Relaxed structures from a DFT study of these cases:
- an O vacancy with added F near the interface of monoclinic HfO2(001) on amorphous SiO2
- an O vacancy near the interface of monoclinic HfO2(001) on amorphous SiO2

They can include metastable forms and reference structures, such as a clean host or a free molecule. Learned potentials proposed many of the starting structures, and made any amorphous part.

A periodic cell (FHf50O177Si39, net moment 1 μB), relaxed in r2SCAN:
267
Lattice="11.4649 0 0 0.1224 11.5557 0 0 0 26.6217" pbc="T T T"
O 0.517 4.072 0.035
O 10.468 1.834 0.085
O 2.865 8.63 0.085
O 7.92 8.846 0.117
O 3.423 11.304 0.074
O 1.152 6.72 0.188
O 6.107 4.15 0.273
O 2.751 2.279 0.492
O 9.638 5.28 0.544
O 0.569 9.299 0.495
O 7.429 0.248 0.607
Hf 5.653 11.401 0.675
O 5.443 6.996 0.754
Hf 3.531 6.769 0.941
Hf 9.976 9.012 0.968
Hf 0.754 2.224 1.205
Hf 7.717 4.493 1.209
Hf 9.098 0.787 1.386
Hf 4.691 3.183 1.365
Hf 2.383 10.088 1.539
Hf 0.115 5.574 1.573
O 3.575 4.886 1.731
Hf 6.804 7.985 1.675
O 1.163 0.303 1.759
O 8.276 2.689 1.781
O 5.825 9.721 1.874
O 10.615 7.351 1.993
O 5.447 1.44 2.344
O 7.727 6.156 2.448
O 10.104 10.686 2.385
O 0.89 3.762 2.528
O 3.269 8.345 2.56
O 10.788 1.741 2.723
O 8.595 8.663 2.719
O 6.264 4.021 2.793
O 1.657 6.267 2.811
O 3.831 10.96 2.764
O 3.519 2.847 3.217
O 10.318 5.115 3.231
O 8.117 0.558 3.27
O 1.221 9.726 3.26
O 5.873 7.579 3.494
Hf 0.308 11.55 3.64
Hf 7.11 2.293 3.661
Hf 2.593 4.61 3.688
Hf 9.475 6.963 3.702
Hf 4.81 9.344 3.738
Hf 3.942 1.046 4.014
Hf 10.839 3.346 4.138
Hf 1.75 7.924 4.12
Hf 8.644 10.302 4.086
Hf 6.294 5.679 4.157
O 1.905 0.78 4.391
O 6.631 10.03 4.438
O 8.83 3.03 4.481
O 4.293 5.398 4.451
O 11.205 7.546 4.56
O 5.837 1.308 5.016
O 10.525 10.544 5.035
O 1.284 3.629 5.087
O 8.199 5.92 5.103
O 3.625 8.239 5.153
O 11.122 1.461 5.325
O 6.569 3.771 5.349
O 4.346 10.716 5.335
O 2.031 6.071 5.407
O 8.929 8.38 5.37
O 3.558 2.029 5.885
O 10.47 4.371 5.948
O 1.337 8.961 5.913
O 8.256 11.293 5.919
O 5.936 6.567 6.049
Hf 1.559 1.73 6.275
Hf 8.455 4.034 6.317
Hf 10.828 8.61 6.338
Hf 6.254 10.949 6.282
Hf 3.899 6.344 6.366
Hf 9.884 0.407 6.701
Hf 5.285 2.729 6.691
Hf 3.082 9.641 6.739
Hf 0.732 5.066 6.781
Hf 7.682 7.334 6.774
O 2.108 11.436 7.025
O 8.957 2.226 7.119
O 4.318 4.508 7.101
O 6.693 9.112 7.079
O 11.273 6.852 7.241
O 6.18 1.026 7.643
O 10.853 10.262 7.64
O 1.594 3.351 7.7
O 8.563 5.625 7.759
O 3.982 7.938 7.767
O 0.07 1.282 7.947
O 6.971 3.571 7.931
O 4.755 10.502 7.92
O 2.411 5.909 8.025
O 9.317 8.179 8.047
O 8.814 0.079 8.519
O 4.228 2.405 8.509
O 1.985 9.288 8.499
O 11.095 4.715 8.63
O 6.644 7.03 8.659
Hf 7.885 1.859 8.89
Hf 5.657 8.803 8.929
Hf 1.068 11.11 8.87
Hf 3.266 4.187 8.952
Hf 10.187 6.523 9.091
Hf 4.675 0.585 9.27
Hf 7.029 5.162 9.322
Hf 0.114 2.898 9.374
Hf 2.485 7.538 9.445
Hf 9.375 9.829 9.359
O 2.678 0.24 9.661
O 7.384 9.53 9.712
O 5.043 4.858 9.773
O 9.588 2.479 9.871
O 0.513 7.107 9.895
O 6.57 0.822 10.235
O 11.257 10.128 10.202
O 1.975 3.17 10.299
O 4.456 7.705 10.392
O 0.427 1.002 10.543
O 7.284 3.296 10.5
O 8.761 5.489 10.517
O 5.121 10.213 10.501
O 2.814 5.587 10.616
O 9.711 7.923 10.755
O 4.295 1.605 11.048
O 2.119 8.831 11.091
O 8.959 10.96 11.126
O 11.198 3.936 11.246
Hf 2.293 1.205 11.525
Hf 4.741 5.907 11.544
Hf 9.161 3.681 11.59
Hf 7.05 10.457 11.587
Hf 0.14 8.254 11.7
Hf 6.106 2.182 11.774
Hf 10.738 11.536 11.838
Hf 3.85 9.461 11.913
Hf 1.538 4.599 12.03
O 3.018 11.139 12.347
O 4.991 3.842 12.431
O 7.546 8.756 12.352
O 1.474 6.839 12.534
Hf 8.503 7.07 12.511
F 6.566 6.209 12.593
O 10.989 9.825 12.703
O 9.637 1.668 12.784
O 2.525 2.885 12.829
O 7.207 0.672 12.862
O 7.598 3.081 13.018
O 3.975 7.732 13.021
O 0.704 0.661 13.132
O 5.463 10.516 13.067
O 9.345 4.955 13.151
O 10.543 7.061 13.188
O 3.28 5.356 13.281
Si 3.982 3.133 13.52
O 4.773 1.608 13.584
Si 8.245 1.715 13.625
Si 2.717 6.855 13.581
O 0.479 4.753 13.682
Si 10.61 5.573 13.989
Si 5.033 0.061 14.221
O 1.587 9.817 14.252
O 8.315 7.092 14.49
Si 0.849 11.299 14.454
O 3.881 3.498 15.048
O 2.235 7.377 15.048
O 10.794 11.075 15.029
O 3.934 11.023 15.057
O 8.198 1.693 15.249
O 6.139 0.25 15.372
Si 1.588 8.788 15.524
O 10.44 5.41 15.596
O 1.544 0.404 15.708
O 8.933 9.292 15.805
Si 8.34 7.769 15.925
O 11.501 8.696 15.97
Si 10.395 9.898 16.08
Si 6.893 1.389 16.217
Si 2.92 11.101 16.296
O 5.996 2.736 16.424
Si 4.597 3.569 16.479
O 6.846 7.793 16.511
O 2.457 9.575 16.661
O 4.778 5.145 16.765
Si 10.361 5.903 17.134
O 9.188 7.008 17.104
O 3.528 2.946 17.512
O 10.459 10.545 17.545
O 3.443 0.293 17.562
O 0.307 6.568 17.565
O 7.227 0.788 17.68
O 4.613 7.701 17.683
Si 6.115 8.325 17.831
O 6.338 9.915 17.849
Si 4.278 6.129 17.951
O 2.717 5.952 18.236
O 10.103 4.76 18.3
Si 3.105 1.659 18.377
O 1.535 1.651 18.736
Si 7.072 11.086 18.693
Si 1.302 6.418 18.823
Si 10.138 10.666 19.111
O 5.123 5.636 19.236
O 6.676 7.764 19.261
O 8.523 10.686 19.317
O 10.738 0.449 19.643
O 1.45 7.815 19.601
O 4.029 1.707 19.686
Si 10.789 4.458 19.772
O 0.698 5.312 19.834
Si 0.449 1.514 19.937
O 10.813 9.419 19.904
O 6.008 11.373 19.875
O 11.15 2.919 20.046
Si 6.208 6.46 20.091
O 7.472 5.519 20.381
Si 0.801 8.982 20.484
O 1.863 10.216 20.471
Si 4.884 0.783 20.688
O 9.854 4.881 21.028
O 1.276 1.079 21.286
O 5.912 1.723 21.492
O 5.473 6.821 21.5
O 3.754 0.01 21.595
Si 8.377 5.037 21.627
Si 2.264 11.288 21.635
O 5.233 4.188 21.963
O 0.612 8.513 22.029
O 7.77 3.618 22.192
Si 6.269 3.009 22.376
Si 5.03 5.683 22.562
O 8.32 6.193 22.785
O 3.532 5.813 23.087
O 1.764 10.625 23.055
Si 0.778 9.347 23.404
O 6.037 2.476 23.898
O 5.985 5.786 23.867
O 10.798 9.819 23.936
Si 7.361 6.578 24.051
O 10.093 0.693 24.314
O 1.664 4.717 24.34
O 7.063 8.138 24.293
O 11.232 2.969 24.394
Si 3.187 5.172 24.544
O 8.278 10.367 24.477
O 3.504 1.408 24.567
O 1.337 8.391 24.582
O 10.647 5.469 24.753
Si 9.8 10.747 24.785
Si 4.776 2.418 24.884
O 4.085 3.868 24.915
Si 0.301 4.351 25.05
Si 11.068 1.598 25.186
Si 7.254 9.406 25.299
O 8.086 6.002 25.393
O 1.098 1.041 25.65
O 3.439 6.216 25.695
O 5.925 10.205 25.703
Si 9.654 6.195 25.795
Si 2.731 1.071 25.957
O 10.106 7.709 25.995
Si 1.367 8.204 26.181
O 5.184 1.815 26.354
O 9.959 10.755 26.405

A periodic cell (FHf50O177Si39, charge -1), relaxed in r2SCAN:
267
Lattice="11.4649 0 0 0.1224 11.5557 0 0 0 26.6217" pbc="T T T"
O 0.524 4.07 0.042
O 10.485 1.825 0.093
O 2.869 8.629 0.087
O 7.925 8.838 0.108
O 3.439 11.306 0.076
O 1.151 6.721 0.184
O 6.135 4.151 0.28
O 2.763 2.282 0.494
O 9.646 5.283 0.532
O 0.577 9.303 0.5
O 7.442 0.242 0.613
Hf 5.664 11.4 0.697
O 5.438 7.001 0.755
Hf 3.528 6.768 0.964
Hf 9.983 9.012 0.973
Hf 0.769 2.222 1.219
Hf 7.742 4.485 1.223
Hf 9.11 0.783 1.399
Hf 4.718 3.183 1.38
Hf 2.398 10.089 1.549
Hf 0.127 5.573 1.582
O 3.599 4.88 1.735
Hf 6.81 7.977 1.675
O 1.183 0.305 1.762
O 8.3 2.684 1.787
O 5.843 9.717 1.876
O 10.624 7.347 1.985
O 5.466 1.434 2.347
O 7.739 6.155 2.443
O 10.121 10.682 2.384
O 0.908 3.761 2.535
O 3.285 8.347 2.562
O 10.805 1.737 2.73
O 8.606 8.661 2.705
O 6.284 4.01 2.8
O 1.685 6.267 2.798
O 3.855 10.961 2.762
O 3.541 2.844 3.223
O 10.33 5.111 3.226
O 8.136 0.556 3.274
O 1.241 9.728 3.262
O 5.885 7.576 3.49
Hf 7.135 2.292 3.684
Hf 2.61 4.607 3.699
Hf 9.486 6.965 3.702
Hf 4.83 9.345 3.748
Hf 0.329 11.553 3.654
Hf 3.966 1.045 4.033
Hf 1.77 7.923 4.131
Hf 8.66 10.295 4.092
Hf 10.853 3.344 4.158
Hf 6.309 5.675 4.167
O 1.931 0.777 4.396
O 6.647 10.031 4.435
O 8.848 3.031 4.49
O 4.312 5.383 4.456
O 11.224 7.547 4.544
O 5.863 1.31 5.022
O 10.545 10.544 5.032
O 1.309 3.625 5.092
O 8.215 5.92 5.093
O 3.647 8.239 5.155
O 11.148 1.459 5.329
O 8.943 8.382 5.338
O 4.367 10.717 5.338
O 6.592 3.776 5.362
O 2.057 6.069 5.402
O 3.589 2.027 5.899
O 1.358 8.961 5.908
O 8.275 11.285 5.916
O 10.493 4.368 5.951
O 5.946 6.57 6.036
Hf 1.586 1.726 6.293
Hf 8.469 4.043 6.348
Hf 10.841 8.609 6.331
Hf 6.272 10.945 6.295
Hf 3.918 6.341 6.381
Hf 9.9 0.403 6.716
Hf 5.318 2.741 6.723
Hf 0.767 5.051 6.795
Hf 7.695 7.335 6.77
Hf 3.1 9.633 6.754
O 2.137 11.431 7.03
O 8.979 2.226 7.117
O 4.355 4.518 7.126
O 6.697 9.109 7.071
O 11.316 6.851 7.218
O 6.197 1.019 7.647
O 10.883 10.257 7.631
O 1.643 3.335 7.704
O 8.593 5.645 7.737
O 4.001 7.929 7.771
O 0.098 1.273 7.944
O 4.769 10.496 7.926
O 7.005 3.581 7.956
O 2.437 5.9 8.033
O 9.334 8.193 7.976
O 8.827 0.071 8.511
O 4.272 2.417 8.537
O 2.002 9.279 8.5
O 11.146 4.698 8.611
O 6.67 7.031 8.637
Hf 7.906 1.86 8.895
Hf 5.662 8.788 8.946
Hf 1.085 11.098 8.877
Hf 3.322 4.21 8.996
Hf 10.207 6.518 9.056
Hf 4.692 0.578 9.281
Hf 0.151 2.892 9.376
Hf 7.089 5.219 9.432
Hf 9.376 9.793 9.353
Hf 2.487 7.522 9.484
O 2.696 0.237 9.667
O 7.378 9.548 9.695
O 5.1 4.873 9.833
O 9.63 2.429 9.859
O 0.525 7.065 9.907
O 6.58 0.821 10.242
O 11.252 10.137 10.194
O 2.015 3.177 10.304
O 8.959 5.383 10.405
O 4.446 7.726 10.414
O 0.453 0.99 10.543
O 7.33 3.267 10.51
O 5.122 10.222 10.508
O 2.845 5.604 10.636
O 9.685 7.95 10.615
O 4.302 1.601 11.062
O 2.079 8.832 11.089
O 8.953 10.933 11.133
O 11.235 3.871 11.252
Hf 2.298 1.219 11.529
Hf 9.198 3.637 11.576
Hf 4.845 5.943 11.611
Hf 7.04 10.444 11.586
Hf 11.512 8.222 11.683
Hf 6.115 2.19 11.776
Hf 10.738 11.523 11.82
Hf 3.807 9.469 11.901
Hf 1.552 4.62 12.04
O 7.498 8.713 12.332
O 4.989 3.849 12.449
O 2.999 11.155 12.367
Hf 8.204 6.925 12.5
O 1.413 6.859 12.554
O 10.991 9.821 12.699
O 9.62 1.647 12.779
O 2.522 2.893 12.848
O 7.195 0.647 12.866
O 7.572 3.054 13.039
O 0.673 0.67 13.143
O 9.277 4.89 13.148
F 6.192 6.378 13.109
O 10.399 7.026 13.075
O 3.892 7.807 13.058
O 5.446 10.509 13.075
O 3.241 5.387 13.308
Si 3.984 3.13 13.527
O 4.766 1.607 13.599
Si 8.231 1.692 13.625
O 0.419 4.776 13.645
Si 2.668 6.881 13.587
Si 10.534 5.585 13.931
Si 5.012 0.054 14.221
O 1.56 9.833 14.273
O 8.244 6.975 14.507
Si 0.811 11.306 14.459
O 10.755 11.07 15.034
O 3.888 3.513 15.053
O 2.191 7.378 15.07
O 3.905 11.039 15.067
O 8.192 1.662 15.253
O 6.113 0.24 15.384
Si 1.555 8.794 15.531
O 10.409 5.436 15.556
O 1.501 0.412 15.723
O 8.897 9.239 15.728
Si 8.29 7.723 15.895
O 11.466 8.688 15.968
Si 10.34 9.868 16.047
Si 6.883 1.376 16.215
Si 2.883 11.107 16.295
O 5.997 2.731 16.435
Si 4.603 3.573 16.48
O 6.805 7.8 16.508
O 2.419 9.583 16.675
O 4.79 5.144 16.792
Si 10.323 5.899 17.096
O 9.138 6.993 17.099
O 3.524 2.951 17.508
O 10.354 10.491 17.527
O 3.407 0.295 17.569
O 0.259 6.57 17.555
O 7.216 0.78 17.685
O 4.58 7.706 17.691
Si 6.084 8.327 17.829
O 6.311 9.916 17.861
Si 4.246 6.134 17.951
O 2.679 5.952 18.198
O 10.076 4.738 18.256
Si 3.082 1.67 18.368
O 1.509 1.682 18.721
Si 7.047 11.087 18.701
Si 1.264 6.404 18.798
Si 10.098 10.643 19.098
O 5.052 5.656 19.268
O 6.645 7.761 19.259
O 8.488 10.685 19.35
O 10.724 0.43 19.587
O 1.412 7.789 19.602
O 3.994 1.719 19.687
Si 10.753 4.441 19.73
O 0.674 5.278 19.796
Si 0.415 1.507 19.907
O 10.786 9.41 19.902
O 5.977 11.385 19.876
O 11.091 2.899 20.027
Si 6.17 6.465 20.095
O 7.427 5.507 20.363
Si 0.773 8.965 20.48
O 1.84 10.197 20.459
Si 4.85 0.794 20.686
O 9.823 4.887 20.983
O 1.236 1.063 21.258
O 5.875 1.733 21.496
O 5.466 6.835 21.518
O 3.719 0.012 21.584
Si 8.352 5.038 21.599
Si 2.231 11.28 21.617
O 5.223 4.199 21.977
O 0.595 8.504 22.028
O 7.758 3.616 22.172
Si 6.256 3.014 22.377
Si 5.027 5.695 22.58
O 8.306 6.199 22.752
O 1.739 10.624 23.04
O 3.531 5.827 23.108
Si 0.764 9.341 23.403
O 6.049 2.477 23.899
O 5.993 5.798 23.875
O 10.781 9.81 23.926
Si 7.371 6.592 24.036
O 10.109 0.689 24.317
O 1.679 4.691 24.347
O 7.073 8.152 24.278
O 11.233 2.966 24.404
O 8.274 10.382 24.479
O 3.52 1.414 24.574
Si 3.194 5.17 24.562
O 1.337 8.4 24.584
O 10.67 5.474 24.75
Si 9.8 10.747 24.788
Si 4.792 2.421 24.896
O 4.109 3.875 24.916
Si 0.31 4.346 25.059
Si 11.082 1.592 25.195
Si 7.255 9.412 25.301
O 8.112 6.013 25.363
O 1.114 1.035 25.644
O 3.435 6.212 25.713
O 5.928 10.208 25.709
Si 9.672 6.203 25.788
Si 2.745 1.073 25.964
O 10.121 7.717 25.987
Si 1.371 8.207 26.186
O 5.202 1.82 26.362
O 9.967 10.75 26.403

A periodic cell (FHf50O177Si39, charge -1), relaxed in r2SCAN:
267
Lattice="11.4649 0 0 0.1224 11.5557 0 0 0 26.6217" pbc="T T T"
O 10.493 1.864 0.096
O 0.533 4.105 0.051
O 2.882 8.665 0.102
O 7.934 8.853 0.103
O 3.451 11.34 0.076
O 1.168 6.756 0.189
O 6.154 4.183 0.275
O 2.781 2.315 0.513
O 9.652 5.328 0.521
O 0.589 9.34 0.517
O 7.455 0.266 0.624
Hf 5.678 11.428 0.688
O 5.443 7.014 0.814
Hf 3.524 6.799 0.983
Hf 9.996 9.048 0.976
Hf 0.781 2.26 1.221
Hf 7.757 4.526 1.221
Hf 9.126 0.818 1.401
Hf 4.738 3.222 1.38
Hf 0.141 5.612 1.582
Hf 2.417 10.13 1.555
O 3.597 4.9 1.729
Hf 6.829 8.014 1.683
O 1.195 0.343 1.763
O 8.309 2.72 1.777
O 5.852 9.749 1.872
O 10.638 7.384 1.983
O 5.487 1.477 2.349
O 7.764 6.196 2.449
O 10.142 10.723 2.393
O 0.934 3.801 2.543
O 3.31 8.392 2.571
O 10.822 1.782 2.73
O 8.626 8.708 2.713
O 6.302 4.065 2.793
O 1.712 6.317 2.782
O 3.876 11.01 2.761
O 10.36 5.159 3.232
O 8.166 0.607 3.284
O 3.594 2.904 3.266
O 1.27 9.78 3.278
O 5.946 7.64 3.532
Hf 0.225 0.043 3.659
Hf 7.146 2.336 3.668
Hf 2.637 4.659 3.701
Hf 9.512 7.013 3.708
Hf 4.857 9.391 3.75
Hf 3.978 1.082 4.037
Hf 1.793 7.965 4.133
Hf 8.685 10.343 4.1
Hf 10.888 3.386 4.154
Hf 6.338 5.722 4.17
O 1.944 0.85 4.386
O 4.336 5.486 4.423
O 6.669 10.11 4.424
O 8.871 3.09 4.461
O 11.242 7.614 4.54
O 5.882 1.355 5.02
O 10.572 10.594 5.044
O 1.341 3.67 5.104
O 8.246 5.975 5.096
O 3.672 8.288 5.152
O 11.16 1.515 5.332
O 6.607 3.81 5.338
O 4.384 10.767 5.331
O 2.07 6.117 5.383
O 8.969 8.44 5.359
O 10.52 4.407 5.948
O 1.386 8.988 5.923
O 8.302 11.325 5.935
O 3.614 2.001 5.954
O 5.987 6.568 6.094
Hf 1.598 1.778 6.303
Hf 8.501 4.084 6.303
Hf 10.869 8.67 6.345
Hf 6.292 11.021 6.289
Hf 3.94 6.391 6.372
Hf 9.92 0.468 6.726
Hf 5.335 2.782 6.703
Hf 3.126 9.702 6.739
Hf 0.794 5.099 6.796
Hf 7.726 7.413 6.782
O 4.276 4.5 7.015
O 6.702 9.163 7.037
O 2.111 11.469 6.997
O 8.97 2.279 7.099
O 11.309 6.884 7.197
O 6.236 1.084 7.64
O 10.898 10.32 7.648
O 1.681 3.39 7.726
O 8.592 5.672 7.736
O 4.029 7.999 7.742
O 7.01 3.673 7.902
O 4.796 10.576 7.922
O 0.116 1.345 7.955
O 2.449 5.96 7.991
O 9.379 8.251 8.021
O 8.88 0.16 8.543
O 2.03 9.369 8.493
O 4.418 2.538 8.641
O 11.163 4.757 8.625
O 6.84 7.19 8.712
Hf 7.917 1.931 8.918
Hf 5.715 8.879 8.93
Hf 1.101 11.178 8.885
Hf 3.374 4.268 8.968
Hf 10.238 6.573 9.068
Hf 4.735 0.631 9.314
Hf 7.109 5.224 9.274
Hf 0.204 2.949 9.413
Hf 2.5 7.604 9.39
Hf 9.408 9.895 9.383
O 5.096 5.33 9.48
O 2.71 0.373 9.593
O 7.407 9.693 9.677
O 9.66 2.506 9.85
O 0.523 7.179 9.854
O 6.613 0.97 10.246
O 11.302 10.192 10.223
O 2.086 3.204 10.315
O 4.452 7.849 10.346
O 7.39 3.463 10.43
O 8.908 5.557 10.453
O 5.174 10.304 10.511
O 0.462 1.046 10.587
O 2.783 5.667 10.593
O 9.735 8.024 10.721
O 2.139 8.761 11.056
O 4.33 1.401 11.209
O 8.985 10.998 11.167
O 11.283 3.899 11.266
Hf 4.572 6 11.536
Hf 2.324 1.158 11.585
Hf 9.216 3.681 11.559
O 4.971 4.118 11.622
F 6.694 6.272 11.572
Hf 7.039 10.582 11.619
Hf 0.197 8.301 11.693
Hf 5.971 2.461 11.784
Hf 10.647 0.017 11.888
Hf 3.903 9.425 11.864
Hf 1.686 4.476 12.102
O 2.807 10.944 12.198
Hf 8.555 7.141 12.343
O 7.549 8.812 12.281
O 1.457 6.932 12.623
O 11.018 9.843 12.726
O 9.585 1.667 12.791
O 7.096 0.699 12.881
O 2.616 2.794 12.86
O 7.601 3.133 12.963
O 4.013 7.706 13.007
O 9.369 4.983 13.078
O 10.512 7.1 13.147
O 0.71 0.635 13.241
O 3.309 5.403 13.212
O 5.349 10.362 13.158
Si 8.151 1.726 13.585
O 0.506 4.769 13.649
Si 2.724 6.873 13.604
Si 4.108 2.508 13.699
Si 10.629 5.596 13.911
O 3.858 0.928 14.169
O 8.099 7.009 14.304
O 1.612 9.707 14.316
Si 0.91 11.21 14.518
Si 4.94 11.216 14.482
O 3.864 3.446 14.998
O 2.296 7.298 15.116
O 10.864 10.996 15.135
O 8.097 1.675 15.215
O 6.057 0.16 15.38
O 10.442 5.436 15.518
O 4.082 10.283 15.496
Si 1.496 8.643 15.557
O 8.864 9.198 15.571
Si 8.191 7.707 15.733
O 1.699 0.224 15.751
O 11.368 8.479 15.786
Si 10.327 9.724 15.99
Si 6.817 1.314 16.189
Si 4.512 3.469 16.445
O 6.715 7.828 16.362
O 5.924 2.647 16.462
Si 2.897 10.789 16.479
O 4.689 5.035 16.81
O 9.006 6.934 16.941
O 2.13 9.39 16.866
Si 10.24 5.898 17.05
O 3.428 2.78 17.425
O 10.305 10.179 17.528
O 7.204 0.702 17.646
O 0.115 6.622 17.61
O 4.524 7.632 17.614
O 3.373 0.079 17.717
Si 6.021 8.271 17.734
Si 4.15 6.075 17.919
O 6.232 9.858 17.859
O 2.571 5.939 18.127
O 9.986 4.71 18.179
Si 3.018 1.54 18.346
O 1.438 1.576 18.66
Si 6.996 11.03 18.673
Si 1.175 6.356 18.793
O 6.616 7.654 19.131
Si 10.036 10.496 19.071
O 4.923 5.635 19.273
O 8.428 10.584 19.317
O 10.661 0.314 19.471
Si 10.672 4.357 19.639
O 3.923 1.707 19.667
O 0.616 5.151 19.715
O 1.347 7.679 19.686
Si 0.322 1.413 19.818
O 10.97 2.798 19.904
O 5.944 11.388 19.852
Si 6.107 6.416 20.032
O 10.717 9.322 19.966
O 7.353 5.442 20.306
Si 0.717 8.891 20.518
O 1.784 10.121 20.453
Si 4.792 0.781 20.653
O 9.764 4.825 20.901
O 1.132 0.998 21.189
O 5.791 1.728 21.49
Si 8.305 5.004 21.535
O 5.463 6.836 21.473
O 3.776 11.542 21.537
Si 2.168 11.246 21.572
O 5.195 4.212 21.987
O 7.72 3.589 22.134
O 0.559 8.467 22.078
Si 6.215 3.006 22.355
Si 5.027 5.721 22.563
O 8.291 6.185 22.675
O 1.702 10.629 23.021
O 3.542 5.87 23.12
Si 0.745 9.348 23.418
O 6.004 5.844 23.849
O 6.046 2.479 23.887
Si 7.398 6.614 23.98
O 10.769 9.825 23.951
O 7.121 8.18 24.244
O 10.127 0.72 24.322
O 11.241 3.007 24.41
O 1.715 4.704 24.368
O 8.275 10.431 24.494
O 3.52 1.458 24.582
Si 3.224 5.208 24.575
O 1.346 8.434 24.604
O 10.715 5.526 24.75
Si 9.803 10.785 24.799
Si 4.803 2.451 24.897
O 4.145 3.915 24.93
Si 0.334 4.381 25.064
Si 11.092 1.631 25.2
O 8.151 6.04 25.302
Si 7.269 9.428 25.291
O 1.125 1.084 25.66
O 3.461 6.25 25.727
O 5.939 10.217 25.71
Si 9.693 6.244 25.773
Si 2.757 1.113 25.975
O 10.138 7.757 25.99
Si 1.383 8.245 26.201
O 5.217 1.848 26.362
O 9.973 10.791 26.416
